{"formula": "hafnium tin sulfide (Hf3SnS8)", "sg": "#10", "case": "freestanding sheet, 1 ML", "xc": "rVV10", "electron affinity [eV]": 5.79}
{"formula": "strontium calcium telluride (Sr4CaTe5)", "sg": "#139", "case": "(110)-oriented surface, 6.6 Å thin film", "xc": "r2SCAN", "electron affinity [eV]": 2.39}
{"formula": "InGaF6", "sg": "R-3", "case": "(11-20) surface, 7.8 Å film", "xc": "GAM", "electron affinity [eV]": 5.93}
{"formula": "ceria (CeO2)", "sg": "Fm-3m", "case": "(111) surface, 6.2 Å film", "xc": "r2SCAN+SOC", "electron affinity [eV]": 4.47, "measured": "CeO2 (Fm-3m): electron affinity = 4 eV (from conduction band minimum versus vacuum)"}
{"formula": "Hf2SSe3", "sg": "Pmn21", "case": "sheet, 1 layer", "xc": "r2SCAN+D3(BJ)", "electron affinity [eV]": 4.98}
{"formula": "Ga2TeSe", "sg": "#62", "case": "freestanding sheet, 2 monolayers", "xc": "r2SCAN+D3(BJ)", "electron affinity [eV]": 3.84}
{"formula": "Pb2STe(001) surface", "sg": "#12", "case": "7.2 Å thin film", "xc": "HISS", "electron affinity [eV]": 3.86}
{"formula": "Sb2Te5", "sg": "#12", "case": "freestanding sheet, 3 monolayers", "xc": "HISS+SOC", "electron affinity [eV]": 4.43}
{"formula": "beryllium oxide (BeO)", "sg": "#176", "case": "(0001)-oriented surface, 8.3 Å thin film", "xc": "HSE06", "electron affinity [eV]": 1.10, "measured": "BeO (P63mc): electron affinity = 1.5 eV"}
{"formula": "cesium copper sulfide (CsCuS)", "sg": "#63", "case": "(100)-oriented surface, 10.5 Å thin film", "xc": "PBEsol", "electron affinity [eV]": 1.15}
{"formula": "magnesium zinc oxide (Mg2ZnO3)", "sg": "#36", "case": "(100)-oriented surface, 14.7 Å thin film", "xc": "SCAN", "electron affinity [eV]": 2.67}
{"formula": "Ga4InNAs4(010) surface", "sg": "#8", "case": "7.8 Å thin film", "xc": "PBEsol", "electron affinity [eV]": 3.98}